Computed values

Formula, Space group, Method, ΔEf [eV per atom]
InGaPSb, Pmm2, GGA-PBEsol, -0.12